DFT results

Calculations on the (010) face of monoclinic TiZrZn2N4 [Pm, No. 6] with HSE06, with the vacuum from r2SCAN+rVV10 yield an ionization energy (HSE06) of 4.58 eV and an E_vac − E_CBM (HSE06, most stable face) of 1.99 eV.
With HSE06, with the vacuum from r2SCAN+rVV10, we obtain for the (010) surface of CuAlS2 [Pmc21] an ionization energy (HSE06) of 5.81 eV and an E_vac − E_CBM (HSE06, most stable face) of 2.84 eV.
With HSE06, with the vacuum from r2SCAN+rVV10, we obtain for the (010) face of orthorhombic InLiF4 [Pbcn, No. 60] (against: InP) an ionization energy (HSE06) of 10.62 eV and a depth of the HSE06 conduction band minimum below the vacuum level of 3.93 eV.
With HSE06, with the vacuum from r2SCAN+rVV10, we obtain for the (001) face of orthorhombic CdTlAsS3 [Cmce, No. 64] an ionization energy (HSE06) of 4.93 eV and an E_vac − E_CBM (HSE06, most stable face) of 2.53 eV.
Calculations on the (101) surface of beta-Cu2HgI4 [I-42m] with HSE06, with the vacuum from r2SCAN+rVV10 yield an ionization energy (HSE06) of 5.91 eV and an E_vac − E_CBM (HSE06, most stable face) of 4.05 eV.
With HSE06, with the vacuum from r2SCAN+rVV10, we obtain for the (0001) face of trigonal PbGe3O6 [P-3, No. 147] an ionization energy (HSE06) of 4.25 eV and an E_vac − E_CBM (HSE06, most stable face) of 1.16 eV.
With HSE06, with the vacuum from r2SCAN+rVV10, we obtain for the (100) face of monoclinic InTeO3Br [P21/c, No. 14] an ionization energy (HSE06) of 7.52 eV and an E_vac − E_CBM (HSE06, most stable face) of 3.26 eV.
With HSE06, with the vacuum from r2SCAN+rVV10, we obtain for the (0001) surface of SnS2 [R-3m] an ionization energy (HSE06) of 7.22 eV and an E_vac − E_CBM (HSE06, most stable face) of 5.06 eV. Measurements on SnS2 (P-3m1) find an ionisation energy of 6.44 eV (single crystal, 300 K, slight surface contamination, possible band bending, XPS) and an electron affinity of 4.24 eV.